## gas-phase dissociative ionization e⁻ + AlCl2(OEt) → AlCl2⁺ + OEt + 2 e⁻
ωB97M-V//ωB97X-D3(BJ) results
remark: not checked against measurements; a structure keeps a stray imaginary mode
thermochemical threshold at 0 K: 12.57 eV